hydroxylated α-cristobalite SiO2(101) (single silanols, 4.9 OH/nm²), band of the bend of CH bonded to two C and Hf (the 5th highest in wavenumber of 6 such; 4 modes per cell) at the reacting site before the step O-Hf(C5H5)2Cl* + H2O → O-Hf(C5H5)2(OH)* + HCl (earlier: HfCp2Cl2 binds at O-H and loses Cl as HCl), 1.6 nm² supercell / PBEsol (remark: such values missed their lab check in r2SCAN+rVV10) / intensity-weighted harmonic frequency ΣI_iω_i/ΣI_i: 896 cm-1